At the r²SCAN level, In4BiAs2Sb (space group C2) shows a density ρ of 5.987 g cm⁻³, an average distance from each atom to its closest neighbor of 2.729 Å, an a-axis length of 6.381 Å, a unit-cell parameter b of 19.12 Å, a unit-cell edge length c of 12.82 Å and a β (conventional cell) of 90.00 deg.